Computed values

With DFT (LDA), we obtain for As1 Br1 Sr2 (space group R3̄m) (remark: without LO-TO splitting) a highest Γ-point phonon frequency of 164 cm^-1.
Calculations on Fe1 Mg1 Sc2 (space group P4/mmm) (-1% equibiaxial strain in (001)) with DFT-r2SCAN (remark: without LO-TO splitting) yield a highest Γ-point phonon frequency of 284 cm^-1.
With MACE-MPA-0 (machine-learned potential), we obtain for C1 Ga1 Mo1 Zr1 (space group P3m1) (remark: without LO-TO splitting) a highest Γ-point phonon frequency of 427 cm^-1.
With DFT-HSE06, we obtain for Mn1 Ni5 (space group P6̄2m) (remark: doubtful; without LO-TO splitting) a highest Γ-point phonon frequency of 277 cm^-1.
With PET-OMat-S (machine-learned potential), we obtain for N3 Sc1 W1 (space group R3c) (remark: without LO-TO splitting) a highest Γ-point phonon frequency of 927 cm^-1.
Calculations on Ca1 Cl6 Ti1 (space group R3̄) with SevenNet-l3i5 (machine-learned potential) (remark: without LO-TO splitting) yield a highest Γ-point phonon frequency of 319 cm^-1.
With MACE-MPA-0 (machine-learned potential), we obtain for Mn4 Ti5 W1 (space group P4/mmm) (remark: without LO-TO splitting) a highest Γ-point phonon frequency of 268 cm^-1.
Calculations on In3 La2 S6 Y1 (space group C2/m) with SevenNet-0 (machine-learned potential) (remark: without LO-TO splitting) yield a highest Γ-point phonon frequency of 237 cm^-1.
Calculations on Hg1 Li2 S1 Se3 Sn1 (space group Cm) with PET-OMAD-S (machine-learned potential) (remark: without LO-TO splitting) yield a highest Γ-point phonon frequency of 385 cm^-1.
Calculations on CaCu3O4 (space group Cmmm) with MACE-MPA-0 (machine-learned potential) (remark: without LO-TO splitting) yield a highest Γ-point phonon frequency of 529 cm^-1.
Calculations on La1 Pb2 Pt1 Si1 (space group I4mm) with rev-vdW-DF2 (remark: without LO-TO splitting) yield a highest Γ-point phonon frequency of 387 cm^-1.
Calculations on F4 H1 Na5 (space group C2/m) with PET-MAD-S 1.6 (machine-learned potential) (remark: without LO-TO splitting) yield a highest Γ-point phonon frequency of 831 cm^-1.
Calculations on Hg3 Se3 Sn1 Te1 (space group Amm2) with DFT-PBEsol (remark: without LO-TO splitting) yield a highest Γ-point phonon frequency of 153 cm^-1.
Calculations on HfTi3Al8 (space group Cm) with PET-OMat-S (machine-learned potential) (remark: without LO-TO splitting) yield a highest Γ-point phonon frequency of 375 cm^-1.
With MACE-MPA-0 (machine-learned potential), we obtain for ordered Ba₀.₅Sr₀.₅Sc₂O₄ (space group P1) (remark: without LO-TO splitting) a highest Γ-point phonon frequency of 713 cm^-1.
Calculations on Na3TaSeTe3 (space group R3m) with PET-OMat-S (machine-learned potential) (remark: without LO-TO splitting) yield a highest Γ-point phonon frequency of 273 cm^-1.
Calculations on C1 Cr4 N1 Zn2 (space group P3̄m1) with DFT-PBEsol (remark: without LO-TO splitting) yield a highest Γ-point phonon frequency of 727 cm^-1.
Calculations on Mg1 Se6 Si1 Y2 (space group R3̄) with SevenNet-l3i5 (machine-learned potential) (remark: without LO-TO splitting) yield a highest Γ-point phonon frequency of 274 cm^-1.
Calculations on C₄H₄N₈O₂ (space group P2₁/c) with HSE06+D3(BJ) (remark: without LO-TO splitting) yield a highest Γ-point phonon frequency of 3439 cm^-1.
Calculations on VMnAl2 (space group P4/mmm) with SevenNet-0 (machine-learned potential) (remark: without LO-TO splitting) yield a highest Γ-point phonon frequency of 301 cm^-1.
Calculations on C6 Nb1 Si5 (space group P4̄m2) with GFN1-xTB (tight binding) (remark: without LO-TO splitting) yield a highest Γ-point phonon frequency of 758 cm^-1.
Calculations on Ba1 H1 I1 Se1 (space group P6₃mc) with SevenNet-0 (machine-learned potential) (remark: without LO-TO splitting) yield a highest Γ-point phonon frequency of 2462 cm^-1.
Calculations on cubic Laves phase Au₂Pb (-1.5% equibiaxial strain in (001)) with AM05 (remark: without LO-TO splitting) yield a highest Γ-point phonon frequency of 190 cm^-1.
Calculations on Ca2 O6 W1 Zn1 (space group I4/m) with MACE-MPA-0 (machine-learned potential) (remark: without LO-TO splitting) yield a highest Γ-point phonon frequency of 817 cm^-1.